We ran DFT-PBEsol on KLaSiS4 in P21/m (-0.5% uniaxial strain along [100]) and found that its m_e* is 1.35 m0.

We ran DFT (LDA) on orthorhombic V2O5 in #59 (+2% uniaxial strain along [100], other dimensions held) and found that its m_e* is 2.04 m0.

We ran mBJ on Na6S5O in P31m and found that its m_e* is 0.43 m0.

When monoclinic InTaCl8 in #3 is calculated with PBE+D3(BJ) (remark: doubtful), the m_e* is 2.18 m0.